1. AgYTe2 (P-42_1m, tetragonal): hybrid DFT (HSE06) Nv*K* for holes (HSE06) 1.0, hole mass mh along the lowest-mass direction with the HSE06 hybrid functional 0.33 m0, largest principal hole effective mass (HSE06) 0.48 m0, minimum vertical separation between the two highest valence bands near the VBM (HSE06) 0.03 eV, assured hole Fermi surface complexity factor (HSE06) 1.0, assured hole DOS mass mdh calculated with the HSE06 hybrid functional 0.36 m0
2. PtGeSe (Pca21): hybrid DFT (HSE06) Nv*K* for holes (HSE06) 2.6, hole mass mh along the lowest-mass direction with the HSE06 hybrid functional 0.23 m0, largest principal hole effective mass (HSE06) 0.59 m0, minimum vertical separation between the two highest valence bands near the VBM (HSE06) 0.23 eV, assured hole Fermi surface complexity factor (HSE06) 2.5, assured hole DOS mass mdh calculated with the HSE06 hybrid functional 0.58 m0
3. Cd2P3Cl (C2/c): hybrid DFT (HSE06) Nv*K* for holes (HSE06) 1.9, hole mass mh along the lowest-mass direction with the HSE06 hybrid functional 0.39 m0, largest principal hole effective mass (HSE06) 0.72 m0, minimum vertical separation between the two highest valence bands near the VBM (HSE06) 0.52 eV, assured hole Fermi surface complexity factor (HSE06) 1.9, assured hole DOS mass mdh calculated with the HSE06 hybrid functional 0.86 m0
4. GaIn7As8 (F-43m, cubic): hybrid DFT (HSE06) Nv*K* for holes (HSE06) 1.7, hole mass mh along the lowest-mass direction with the HSE06 hybrid functional 0.46 m0, largest principal hole effective mass (HSE06) 0.46 m0, minimum vertical separation between the two highest valence bands near the VBM (HSE06) 0.00 eV, assured hole Fermi surface complexity factor (HSE06) 1.7, assured hole DOS mass mdh calculated with the HSE06 hybrid functional 0.67 m0
5. Ga2SbP (I-42d): hybrid DFT (HSE06) Nv*K* for holes (HSE06) 0.9, hole mass mh along the lowest-mass direction with the HSE06 hybrid functional 0.29 m0, largest principal hole effective mass (HSE06) 0.44 m0, minimum vertical separation between the two highest valence bands near the VBM (HSE06) 0.08 eV, assured hole Fermi surface complexity factor (HSE06) 0.9, assured hole DOS mass mdh calculated with the HSE06 hybrid functional 0.35 m0
6. chalcopyrite BeSiAs2: hybrid DFT (HSE06) Nv*K* for holes (HSE06) 2.0, hole mass mh along the lowest-mass direction with the HSE06 hybrid functional 0.37 m0, largest principal hole effective mass (HSE06) 0.39 m0, minimum vertical separation between the two highest valence bands near the VBM (HSE06) 0.00 eV, assured hole Fermi surface complexity factor (HSE06) 2.0, assured hole DOS mass mdh calculated with the HSE06 hybrid functional 0.61 m0
7. AgDySe2 (I4_1md, tetragonal): hybrid DFT (HSE06) (remark: without spin-orbit coupling) Nv*K* for holes (HSE06) 5.9, hole mass mh along the lowest-mass direction with the HSE06 hybrid functional 0.33 m0, largest principal hole effective mass (HSE06) 2.97 m0, minimum vertical separation between the two highest valence bands near the VBM (HSE06) 0.00 eV, assured hole Fermi surface complexity factor (HSE06) 5.9, assured hole DOS mass mdh calculated with the HSE06 hybrid functional 1.54 m0
8. ZnHg2Te3 (Cc, monoclinic): hybrid DFT (HSE06) Nv*K* for holes (HSE06) 1.4, hole mass mh along the lowest-mass direction with the HSE06 hybrid functional 0.41 m0, largest principal hole effective mass (HSE06) 0.48 m0, minimum vertical separation between the two highest valence bands near the VBM (HSE06) 0.01 eV, assured hole Fermi surface complexity factor (HSE06) 1.4, assured hole DOS mass mdh calculated with the HSE06 hybrid functional 0.56 m0
9. Ge8Te7Se (R3m, rhombohedral): hybrid DFT (HSE06) Nv*K* for holes (HSE06) 9.4, hole mass mh along the lowest-mass direction with the HSE06 hybrid functional 0.20 m0, largest principal hole effective mass (HSE06) 0.29 m0, minimum vertical separation between the two highest valence bands near the VBM (HSE06) 0.12 eV, assured hole Fermi surface complexity factor (HSE06) 5.6, assured hole DOS mass mdh calculated with the HSE06 hybrid functional 0.96 m0
10. YTlTe4 (P4/nbm, tetragonal): hybrid DFT (HSE06) Nv*K* for holes (HSE06) 2.7, hole mass mh along the lowest-mass direction with the HSE06 hybrid functional 0.24 m0, largest principal hole effective mass (HSE06) 12.17 m0, minimum vertical separation between the two highest valence bands near the VBM (HSE06) 0.79 eV, assured hole Fermi surface complexity factor (HSE06) 2.7, assured hole DOS mass mdh calculated with the HSE06 hybrid functional 0.70 m0
11. SnPbTe2 (R-3m, rhombohedral): hybrid DFT (HSE06) Nv*K* for holes (HSE06) 3.9, hole mass mh along the lowest-mass direction with the HSE06 hybrid functional 0.04 m0, largest principal hole effective mass (HSE06) 0.04 m0, minimum vertical separation between the two highest valence bands near the VBM (HSE06) 1.34 eV, assured hole Fermi surface complexity factor (HSE06) 1.2, assured hole DOS mass mdh calculated with the HSE06 hybrid functional 0.05 m0
12. wurtzite-stannite MgCu2SiS4: hybrid DFT (HSE06) Nv*K* for holes (HSE06) 1.3, hole mass mh along the lowest-mass direction with the HSE06 hybrid functional 0.53 m0, largest principal hole effective mass (HSE06) 2.82 m0, minimum vertical separation between the two highest valence bands near the VBM (HSE06) 0.14 eV, assured hole Fermi surface complexity factor (HSE06) 1.3, assured hole DOS mass mdh calculated with the HSE06 hybrid functional 1.32 m0